Simulation summary

Formula, Symmetry, Functional, Remark, Photon energy at which absorption reaches 1 per μm [eV]
FrH, P63/mmc, "r2SCAN with independent particles and HSE06's gap, where absorption reaches 1 per μm", "by direct transitions alone, 0.18 eV above the indirect gap", 3.76